Simulation summary

Sn4GeSi3 (Cm) was studied in r2SCAN, where its enthalpy of formation equals 0.1 eV per atom.

Ru₃Cu₂Al₅ (P2/m) was studied in PBEsol, where its enthalpy of formation equals -0.6 eV per atom.

ScTiSi (P4/nmm) was studied in mBEEF (remark: doubtful: it includes the strain energy of another functional's geometry), where its enthalpy of formation equals -0.7 eV per atom.

Within PBEsol, In₂Ga₂N₃As (Cm) is found to have an enthalpy of formation of 0.0 eV per atom.

CsRb2Ir3Se6 (Cm) was studied in HSE06, where its enthalpy of formation equals -0.8 eV per atom.

Within rVV10, La₂CF₂ (P-3m1) is found to have an enthalpy of formation of -2.4 eV per atom.

Al₅P₄As (Imm2) was studied in PBEsol, where its enthalpy of formation equals -0.5 eV per atom.

CaGaAlS4 (P4/nbm) was studied in r2SCAN+rVV10+SOC, where its enthalpy of formation equals -1.5 eV per atom.

Within HSE06, Ti₃C₂Si (P6₃/mmc) is found to have an enthalpy of formation of -1.0 eV per atom.

SrVO₂ (R-3m) was studied in PBEsol (remark: not the ground state), where its enthalpy of formation equals -2.1 eV per atom.

Within r2SCAN, TaTiCo₄Al₄ (Cmmm) is found to have an enthalpy of formation of -0.3 eV per atom.

Within r2SCAN, Li₂HfBr₆ (R-3) is found to have an enthalpy of formation of -1.8 eV per atom.

CsMg₂GaSe₄ (I-42m) was studied in r2SCAN, where its enthalpy of formation equals -1.2 eV per atom.

Within PBEsol, MgTi₂Sn (P4/mmm) is found to have an enthalpy of formation of -0.2 eV per atom.

TiTaZrAl₅ (P4/mmm) was studied in PBEsol, where its enthalpy of formation equals -0.4 eV per atom.

KRhO2 (Fd-3m) was studied in r2SCAN, where its enthalpy of formation equals -1.3 eV per atom.

Within HSE06, Cu₂AuSn₂ (P3m1) is found to have an enthalpy of formation of 0.0 eV per atom.

Within GAM, Na₂CdSnTe₄ (I-4) is found to have an enthalpy of formation of -0.5 eV per atom.

Zn₂SnSiSb₄ (I-4) was studied in MS-B86bl, where its enthalpy of formation equals 0.0 eV per atom.

Within PBEsol, Ni4ZnCuAl2 (Cmmm) is found to have an enthalpy of formation of -0.4 eV per atom.

AuCu₄InSn₂ (Pmm2) was studied in PET-OMAD-S (machine-learned potential), where its enthalpy of formation equals 0.0 eV per atom.

CsBa₂TlI₆ (R3) was studied in PBEsol, where its enthalpy of formation equals -1.7 eV per atom.

LiAgGa₂S₄ (I-42m) was studied in mBEEF, where its enthalpy of formation equals -0.9 eV per atom.

Sr2SSe (R3m) was studied in HSE06 (remark: doubtful: it includes the strain energy of another functional's geometry), where its enthalpy of formation equals -2.2 eV per atom.